compound, space group, system, functional, result
zircon-type ScAsO4, -, -, r2SCAN meta-GGA, formation energy per atom -2.5 eV per atom
Fe3B2, P4/mbm, spin-unpolarized, r2SCAN meta-GGA, bulk modulus 331 GPa
Ni5Al3(221), Cmmm, spin-unpolarized, r2SCAN meta-GGA, vacuum work function 4.9 eV
Ta2MnFe3(11-20), P63/mmc, -, r2SCAN meta-GGA, vacuum work function 4.2 eV